Computed values

We ran DFT-r2SCAN on Cd6PbS3Te4 (R3m) and found that its density is 5.510 g/cm³, its mean distance to the nearest neighbour is 2.696 Å, its lattice constant a is 4.420 Å, its lattice constant c is 79.51 Å and its mean distance from the Pb site to its 4 nearest neighbours is 3.121 Å. We ran DFT-r2SCAN on CoNi2In3 (P4/mmm) (remark: doubtful: two programs disagree under PBEsol) and found that its density is 9.453 g/cm³. We ran DFT-r2SCAN on Pb3MgSnSe5 (R-3m, rhombohedral) (R-3m configuration, 33% heteroatomic pairs) and found that its density is 7.056 g/cm³, its mean distance to the nearest neighbour is 2.981 Å, its lattice constant a is 4.243 Å and its lattice constant c is 105.0 Å. When Fe4IrIn5 (P4/mmm, tetragonal) is calculated with DFT-PBEsol, the density is 10.52 g/cm³, the mean distance to the nearest neighbour is 2.719 Å, the lattice constant a is 3.103 Å, the lattice constant c is 16.23 Å and the mean distance from the In site to its first shell of neighbours is 2.889 Å. When PdHgIn4 (P4/mmm) is calculated with DFT-PBEsol, the density is 8.907 g/cm³, the mean distance to the nearest neighbour is 2.800 Å, the lattice constant a is 4.583 Å, the lattice constant c is 6.801 Å and the mean distance from the Hg site to its 8 nearest neighbours is 2.940 Å. When SrRuSe3 (Pnma, orthorhombic) is calculated with DFT-PBEsol, the density is 6.597 g/cm³, the mean distance to the nearest neighbour is 2.603 Å, the lattice constant a is 6.939 Å, the lattice constant b is 9.923 Å, the lattice constant c is 6.224 Å and the mean distance from the Se site to its 2 nearest neighbours is 2.527 Å. When CoNi3Au3In3 (P3m1, trigonal) is calculated with DFT-r2SCAN, the density is 11.57 g/cm³, the mean distance to the nearest neighbour is 2.575 Å, the lattice constant a is 4.291 Å, the lattice constant c is 10.53 Å and the mean distance from the Co site to its 11 nearest neighbours is 2.711 Å. When ZrCoGe (P63/mmc, hexagonal) is calculated with DFT-PBEsol, the density is 8.106 g/cm³, the mean distance to the nearest neighbour is 2.513 Å, the lattice constant a is 4.072 Å, the lattice constant c is 6.355 Å and the mean distance from the Zr site to its 14 nearest neighbours is 2.886 Å.